According to GAM, Y6P5As (C2/m, No. 12) has a density of states N(E) averaged over approximately EF ± 0.4 eV of 0.121 states/eV per atom.

At the r2SCAN level, Hf substituting for La (site 1 of 2) in La3TiPd12 (P4/mmm) (1 in 6) shows a density of states N(E) averaged over approximately EF ± 0.4 eV of 0.231 states/eV per atom.

At the SOGGA level, NbN (Pm-3m, No. 221) shows a density of states N(E) averaged over approximately EF ± 0.4 eV of 0.705 states/eV per atom.

According to PBEsol, Al6NiCo (R3m, No. 160) has a density of states N(E) averaged over approximately EF ± 0.4 eV of 0.665 states/eV per atom, a degree of spin polarisation around EF of -28.66 % and a highest spin moment of any atom of 1.186 Bohr magnetons.